Computed values

formula & symmetry & method & real part ε_1 of the complex permittivity for 633 nm light & imaginary part of the dielectric function at 633 nm \\
\hline
AsC₂S₃Y₆ & C2/m, monoclinic & DFT (r2SCAN) & 8.0 & 5.7 \\